DFT results

FrCrTe2 (R-3m) | AM05+U | net magnetic moment 0.75 μB per atom
orthorhombic FePd$_{3}$ (Pmmn, orthorhombic), spins up-down-up-down | WC | net magnetic moment 0.00 μB per atom [experiment: FePd3 (Cu3Au type, Pm-3m): saturation moment per atom 1.09 μB (0 K, ordered state)]
cubic HfCrRuAl (F$\bar{4}$3m, cubic) | r2SCAN-L | net magnetic moment 0.75 μB per atom
orthorhombic CrFe$_{3}$PtNi (Pmm2, orthorhombic), at 2.5 GPa | r2SCAN (remark: doubtful) | net magnetic moment 1.01 μB per atom
tetragonal InMn$_{2}$Rh$_{3}$ (P4/mmm, tetragonal), -1.6% uniaxial strain along [001] | LAK | net magnetic moment 1.55 μB per atom
Ag3CuRu2 (Amm2) | r2SCAN | net magnetic moment 0.66 μB per atom
C15 TaCo2 (Fd-3m) | PBEsol+SOC | net magnetic moment 0.22 μB per atom
monoclinic FePd$_{8}$Cu$_{2}$ (C2/m, monoclinic), -2% biaxial strain in the (001) plane | HSE06 | net magnetic moment 0.53 μB per atom
hexagonal Cu$_{2}$GaFeO$_{4}$ (P$\bar{6}$m2, hexagonal) | BEEF-vdW | net magnetic moment 0.59 μB per atom
monoclinic Fe$_{2}$Mn$_{3}$Pd$_{4}$ (C2/m, monoclinic) | HSE06 (remark: not the ground state) | net magnetic moment 2.24 μB per atom
tetragonal Fe$_{5}$CoRh$_{2}$ (I4/mmm, tetragonal) | HSE06 | net magnetic moment 2.41 μB per atom
monoclinic Ba$_{2}$Cu$_{2}$Cr$_{2}$TeS$_{5}$ (Pm, monoclinic) | WC | net magnetic moment 0.50 μB per atom
cubic Ba$_{2}$FePbO$_{6}$ (Fm$\bar{3}$m, cubic) | LDA (remark: not the ground state) | net magnetic moment 0.35 μB per atom
monoclinic Fe$_{3}$Ru$_{2}$Pt$_{4}$Ni$_{3}$ (P2/m, monoclinic) | HSE06 (remark: not the ground state) | net magnetic moment 1.53 μB per atom
Fe4Ga3Si (Im-3m) | r2SCAN | net magnetic moment 0.97 μB per atom
cubic HfVF$_{6}$ (Fm$\bar{3}$m, cubic) | TPSS | net magnetic moment 0.38 μB per atom
triclinic Ni$_{12}$AlAgCu$_{2}$ (P$\bar{1}$, triclinic), +3% biaxial strain in the (010) plane, other dimensions held | HSE06 | net magnetic moment 0.66 μB per atom
Cr3MnSe8 (R-3m), -4.5% biaxial strain in the (0001) plane, other dimensions held | r2SCAN+rVV10 | net magnetic moment 0.81 μB per atom
orthorhombic Mn$_{5}$Fe (Cmmm, orthorhombic) | EV93 | net magnetic moment 3.49 μB per atom
P3-NaVS$_{2}$, +2% uniaxial strain along [11-20] | LDA (remark: not the ground state) | net magnetic moment 0.50 μB per atom
CdCl2-type CoCl$_{2}$ (R$\bar{3}$m, rhombohedral) | HSE06 | net magnetic moment 1.00 μB per atom
CuCl$_{2}$, sheet, -1.2% uniaxial strain in its plane, at right angles to a shortest lattice vector | PBEsol | net magnetic moment 0.32 μB per atom
cubic MoCo$_{2}$Al (Fm$\bar{3}$m, cubic), spins up-down-up-down | LDA | net magnetic moment 0.00 μB per atom
Fe8Cd (I4/mmm) | r2SCAN | net magnetic moment 2.39 μB per atom